First-principles data

Crystal; Space group; Case; Functional; Remark; Result
trirutile-type MgO6Ta2; -; Ge-on-Ta substitution, 1 in 8; HSE06 hybrid DFT; doubtful: it includes the strain energy of another functional's geometry; energy of substitution 7.6 eV
Ge2Hf; Cmcm; (100) face, 9.5 Å film; WC; -; average DOS within approximately ±0.2 eV of the Fermi level 0.528 states/eV per atom
AuHf4S8; I-4m2; -; r2SCAN meta-GGA; -; average DOS within approximately ±0.4 eV of the Fermi level 0.303 states/eV per atom
AsGaIn2P2; Cm; -; SCAN+rVV10; doubtful: it includes the strain energy of another functional's geometry; E_f -0.3 eV atom⁻¹